Calculated properties

Calculations on strontium metatantalate (space group P4/mmm) with DFT-PBEsol yield a formation energy of -3.10 eV per atom.
With DFT-PBEsol, we obtain for InGaAl₂N₄ (space group Pmm2) a calculated band gap of 1.73 eV.
Calculations on SnPb$_{2}$SiO$_{8}$ (space group Cmmm) with DFT-PBEsol yield a bulk modulus of 176 GPa.
Calculations on LaIBr$_{2}$ (space group Cmc2$_{1}$) (-1% uniaxial strain along [100]) with CHGNet 0.3.0+D3(BJ) (machine-learned potential) (remark: doubtful: it relaxed to a cell whose proportions differ from the given one's by over 8%) yield an energy relative to the unstrained cell of 0.212 meV/atom and a uniaxial stress, positive in tension of -0.207 GPa.
With DFT-PBEsol, we obtain for VHfWC3 (space group P-3m1) a density of states within about 0.4 eV of the Fermi level of 0.396 states/eV per atom, a shear modulus (Hill average) of 215.1 GPa, a Young's modulus (Hill average) of 525.7 GPa, an elastic constant C11 of 585.3 GPa, an elastic constant C12 of 163.9 GPa and an elastic constant C13 of 193.6 GPa.
With DFT-PBEsol, we obtain for MgHgTe$_{2}$ (space group Cm) a calculated band gap of 0.66 eV.
Calculations on PdPtNi8 (space group P4/m) with EAM (force field) yield a shear modulus (Hill average) of 69.87 GPa, a Young's modulus (Hill average) of 186.6 GPa, a highest zone-centre vibration of the computed cell of 293.6 cm⁻¹, an energy of mixing from PtNi4 and PdNi4 in the I4/m structure of 4.667 meV/atom, a Poisson's ratio (Hill average) of 0.336 and a longitudinal speed of sound in a polycrystal of 5.042 km/s.
Calculations on B4 magnesium selenide (-0.75% uniaxial strain along [11-20]) with hybrid DFT (HSE06) yield a calculated band gap of 3.69 eV. Experimentally, unstrained MgSe (zinc blende, F-43m) has a band gap of 4.05 eV (300 K).
Calculations on CaMg$_{2}$Sb$_{2}$ (space group P$\bar{3}$m1) (+3% biaxial strain in the (0001) plane, other dimensions held) with DFT-PBEsol yield a mean distance to the nearest neighbour of 2.987 Å, a shortest distance from Ca to its first shell of neighbours of 3.303 Å and a longest distance from Ca to its first shell of neighbours of 3.303 Å.
With DFT-PBEsol, we obtain for Na2SnMg2Te4 (space group C2/m) a shear modulus (Hill average) of 6.70 GPa, a Young's modulus (Hill average) of 18.15 GPa, a Poisson's ratio (Hill average) of 0.355, a longitudinal speed of sound in a polycrystal of 2.624 km/s and a transverse speed of sound in a polycrystal of 1.245 km/s.
With DFT-PBEsol, we obtain for ilmenite cadmium metastannate a bulk modulus of 144 GPa. Experimentally, CdSnO3 (phase not stated) has a bulk modulus of 185 GPa.
Calculations on Fe$_{4}$GaZn (space group P$\bar{1}$) with DFT (LDA) yield a magnetic moment of 1.53 μB per atom.
With DFT-PBEsol, we obtain for SrPt$_{2}$Hg$_{3}$ (space group P6/mmm) (+3.38% shear strain between [0001] and [11-20]) a lowest optical phonon at the zone centre (negative if imaginary) of 20.02 cm⁻¹.
Calculations on BSiPN$_{4}$ (space group R3) (+4.5% biaxial strain in the (10-10) plane, other dimensions held) with PBEsol+D3 yield an energy relative to the unstrained cell of 68.26 meV/atom and a mean in-plane stress, positive in tension of 18.66 GPa.
Calculations on NBrCl (space group P$\bar{1}$) (+2.4% biaxial strain in the (100) plane, other dimensions held) with GW (G0W0@HSE06) yield a calculated band gap of 5.02 eV.
Calculations on CaMg$_{2}$Se$_{3}$ (space group Immm) with DFT-PBEsol yield a hole mass (harmonic mean over directions) of 0.382 m_e, a shear modulus (Hill average) of 36.47 GPa, a Young's modulus (Hill average) of 90.96 GPa, a Poisson's ratio (Hill average) of 0.247 and a longitudinal speed of sound in a polycrystal of 5.137 km/s.
With PET-MAD-S 1.6 (machine-learned potential), we obtain for ScSbS$_{2}$ (space group P1) (on the lattice of ScBiS2) (remark: doubtful; without LO-TO splitting) a highest zone-center phonon of 344 cm⁻¹.
With DFT (LDA), we obtain for ScZn$_{2}$ (space group Fd$\bar{3}$m) (remark: doubtful: it includes the strain energy of another functional's geometry) a formation energy of -0.36 eV per atom.
Calculations on AsSBr (space group P63mc) with HSE06+D3(BJ) yield a calculated smallest direct gap of 2.145 eV.
With HSEsol, we obtain for RbPtH$_{2}$ (space group Cmcm) (remark: without LO-TO splitting) a highest zone-center phonon of 1663 cm⁻¹.
With DFT (r2SCAN), we obtain for Ta$_{2}$Nb$_{2}$CN (space group P3m1) a volume of 13.7 Å³ per atom.
With MACE-MPA-0 (machine-learned potential), we obtain for Co3GaAl2 (space group P4/mmm) a volume of 11.7 Å³ per atom.
With DFT (r2SCAN), we obtain for Na$_{2}$AcLaSe$_{4}$ (space group P2/m) (remark: doubtful) an electron effective mass of 0.59 electron masses.
Calculations on NaLiCdO$_{2}$ (space group P3m1) (-3% biaxial strain in the (11-20) plane) with DFT (r2SCAN) yield a static dielectric constant of 9.5.